| Formula | Symmetry | Case | Theory | Result |
|---|---|---|---|---|
| triclinic ReAl₁₅Ag₁₆Se₂₄S₈ | P1, #1 | - | r2SCANh | formation energy -0.8 eV atom⁻¹ |
| Fe7Sn | Im-3m | - | r2SCAN | largest atomic magnetic moment 2.85 μB; μ0M 2.08 T; magnitude of the spin polarization at the Fermi level 20 %; min(E_non-FM) − EFM 155 meV per magnetic atom |
| orthorhombic CdHf | Cmcm, #63 | - | PBEsol | average volume per atom 21 Å^3/atom |
| Cu4Ga3AlTe8 | C2 | (11-1) surface | r2SCAN+rVV10 | surface energy per unit area 0.6 J/m² |
| rhombohedral ordered Sr₂Sn₀.₅Si₀.₅ | R3̄m, #166 | - | HSE06 | average volume per atom 40 Å^3/atom |
| triclinic V₁₀S₂₁ | P1̄, #2 | - | r2SCAN+rVV10 | bulk modulus B 47 GPa |
| HgGaS2Cl | I-42d | - | HSE06 | theoretical smallest valence-to-conduction band separation at the same k-point 2.53 eV |
| orthorhombic SnYNaO₄ | Pnma, #62 | - | r2SCAN+rVV10 | formation energy -2.7 eV atom⁻¹ |